| formula | symmetry | case | functional | remark | result |
|---|---|---|---|---|---|
| short-circuited WN(0001)/Hf$_{0.5}$Zr$_{0.5}$O$_2$(001)/WN(0001) capacitor with a polar Pca2_1 film and N-terminated electrodes | - | 8 cation planes thick, ordered alloy, NiAs-type WN strained to fit the film, abrupt single-domain model, polarization counted from cubic fluorite, at the interface that the polarization points away from | r2SCAN+rVV10 | not checked against measurements; the electrode is strained by up to 7.2%; the relaxation didn't fully converge; an electrode reconstructed | surface density of contacts between the film's O and the electrode's W 7.6 per nm²; d$_{min}$(O_film–W_electrode) 2.00 Å; average O(film)–W(electrode) bond length 2.02 Å; surface density of contacts between the film's Zr and the electrode's W 3.8 per nm²; d$_{min}$(Zr_film–W_electrode) 3.20 Å; average Zr(film)–W(electrode) bond length 3.20 Å |
| amorphous Ta$_2$O$_5$ with 4.7 OH per 100 Å² of surface | - | reaction O-H* + MoCl5 → O-MoCl4* + HCl, 1.27 nm² surface unit cell | rev-vdW-DF2//r2SCAN+rVV10 | r2SCAN+rVV10 missed its lab check on barriers; a higher saddle may lie on the way; includes a surface proton's move; one patch of a glass that a learned potential made; other bonds change too; the slab has a lower form | activation energy from the adsorbed state 0.31 eV |
| amorphous InGaZnO4 | - | O atom (neighbours Ga at 1.88 Å (which has 5 O), Zn at 1.93 Å (5 O), In at 2.13 Å (6 O)), defect-free, quenched sample 7, 1 eV broadening, energy scale calibrated to ZnO's measured peak | r2SCAN with a full core hole | such values missed their lab check; a learned potential made the glass | O K-edge absorption threshold (taken at a cross-section of 0.25 Mb) 531.68 eV; O K-edge XAS centroid (528–548 eV) 538.82 eV; E$_{peak}$ (O K-edge XAS, peak 1 of 4) 533.6 eV; position of the 2nd of 4 oxygen K-edge absorption peaks 538.4 eV; energy position of peak 3 of 4 in the O K-edge absorption spectrum 540.7 eV; position of the 4th of 4 absorption peaks at the O K edge 547.3 eV |
| interstitial fluorine at the (211) twin boundary in C11b MoSi$_2$ | - | solute coverage of one atom per 0.85 nm² | RPBE | not checked against measurements | Rice-Wang embrittlement energy per solute atom, signed negative for embrittlers and positive for cohesion enhancers, solute not redistributed after cleavage -3.66 eV |
| W$_3$NiB$_3$ | Cmcm | structure optimized with r2SCAN, axes chosen so that c > b > a | LAK | - | ballistic conductance per unit area across the (111) plane 0.488 ×10¹⁵ S/m² |
| HI* dissociation to H* and I* on the Co/Si-terminated CoSi(100) surface | - | - | optB88-vdW//rev-vdW-DF2 | not checked against measurements | reaction energy with each species adsorbed separately -1.04 eV |
| amorphous In-Ga-Zn-O (In:Ga:Zn = 4:2:3) | - | O atom (bonded to 2 In, 1 Ga and 1 Zn; 3.88 Å from the defect) at an O vacancy holding one H (charge -1; as H on metal; the missing O was bonded to 3 In; nearest metals In at 1.4 Å, In at 2.1 Å, In at 2.3 Å, Zn at 2.9 Å and Zn at 3.3 Å) | r2SCAN | such values missed their lab check; a learned potential made the glass; it may ionize in a larger cell; metals trap two of the electrons, and in HSE06 such forms are almost never as stable as charge +1 | ¹⁷O quadrupolar coupling constant C_Q -3.17 MHz; electric field gradient asymmetry parameter 0.54 |
| reaction Rh(acac)* + H* → Rh* + Hacac* on Si-terminated MnP-type RhSi(011) (axes b < a < c) | - | Hacac: acetylacetone (enol), acac: acetylacetonate | optB88-vdW//rev-vdW-DF2 | this method puts whole depositions too far uphill | reaction energy with each species adsorbed separately 1.30 eV |
| adsorbed SiHBr$_2$ on Si-terminated NbSi$_2$(10-12) | - | - | optB88-vdW//rev-vdW-DF2 | the same calculation in rev-vdW-DF2 missed its lab check; some starts fell apart, so it may be short-lived | reaction energy to form it from the gases HBr, SiH$_4$ and H$_2$ -2.47 eV |
| zinc-blende ZnS | - | Na–H complex (Na$_\text{Zn}$–H$_\text{i}$), charge 0, C3v symmetry, local vibrational mode: the highest of 8, mainly a stretch of S-H | r2SCAN | - | harmonic wavenumber ν̃ 2624 cm^-1; harmonic wavenumber for a supercell of 64 lattice sites with single-k-point sampling 2613 cm^-1; wavenumber ν̃ in the harmonic approximation for ²H on the defect's H site 1883 cm^-1; harmonic LVM frequency with S-34 replacing one S-32 atom located 1.35 Å from the defect's H atom 2622 cm^-1 |
| solid Ru(C5H4Br)(C5H5) (C5H4Br has SMILES Brc1ccc[cH-]1) | - | P21/m molecular crystal with 2 formula units in the primitive unit cell | PBE0-D4//rev-vdW-DF2 | the same calculation in rev-vdW-DF2 missed its lab check on differences between like compounds; melting and decomposition are ignored; this method overstates metal-organics' vapor pressures, on average over tenfold | log₁₀[p$_{vap}$(25 °C)/Pa] 1.1; log₁₀[p$_{vap}$(75 °C)/Pa] 3.2; log₁₀[p$_{vap}$(125 °C)/Pa] 4.7; sublimation temperature at 1 Torr vapor pressure 321 K |
| one H2S molecule on free-standing monolayer h-BN with a triangular nine-atom hole (six B and three N) whose 9 rim atoms each carry one H | - | - | r2SCAN+rVV10 | - | ZPE correction to the energy of the transition state for passing through, relative to the free gas 0.059 eV |
| N-for-O substitution in amorphous Ga-Zn oxide with 1 Ga to every 2 Zn | - | at an O position whose bonds to Zn were 1.90, 1.92, 1.95 and 2.04 Å long before the defect was created | r2SCAN | a learned potential made the glass; not checked against measurements, and a related check on crystals missed; one site in one model | incorporation energy of ½N$_2$ into the O vacancy (initial charge 0, final charge -1, Fermi energy at the CBM, negative if exothermic) 0.55 eV; incorporation energy of ½N$_2$ into the O vacancy (initial charge +2, final charge -1, Fermi energy at the CBM, negative if exothermic) 0.32 eV |
| pair of neutral Ne and Mg atoms in vacuum | - | lab energies for Ne on stationary Mg, classical scattering off the repulsive wall of the lowest electronic state found | scalar-relativistic r2SCAN | not checked against measurements | nuclear stopping cross section at 183 eV 206 eV Å²; nuclear stopping cross section at 549 eV 314 eV Å²; nuclear stopping cross section at 1830 eV 422 eV Å²; nuclear stopping cross section at 5491 eV 503 eV Å² |
| gas-phase dissociative ionization e⁻ + i-C3F7CN → CF3CFCN⁺ + CF3 + 2 e⁻ | - | parent molecule: heptafluoroisobutyronitrile | B2GP-PLYP-D3(BJ)//ωB97X-D3(BJ) | this method's mean absolute error is over its lab check's limit | thermochemical threshold E$_{th}$(0 K) 13.56 eV |
| (001) face of bare monoclinic WO$_3$ | - | ordered monolayer of the alcohol C4H10O (R-OH → RO* + H*, R = butyl, H* on a surface anion) | rev-vdW-DF2 | this kind of calculation missed its lab check; at one density or more, protons moved, so the layer isn't quite the equation's product | preferred areal density based on per-molecule energy (1.84 versus 3.69) 3.69 molecules/nm² |